crystal; method; r(W–C) of the reacting bond in the first reactant [angstrom]; MBO(W–C) for the reacting bond in the first reactant; Hirshfeld charge of W in the first reactant [e]; interatomic distance of the second reactant's Si–Si bond involved in the reaction [angstrom]; Mayer bond order for the Si-Si bond of the second reactant that undergoes reaction; second reactant's Hirshfeld charge on the reaction-site silicon atom [e]
homogeneous gas-phase silylation step W(CH₃)₆ + Si₂H₆ → W(SiH₃)(CH₃)₅ + SiH₃CH₃; ωB97X-D3(BJ); 2.13; 1.09; 0.64; 2.33; 0.95; 0.2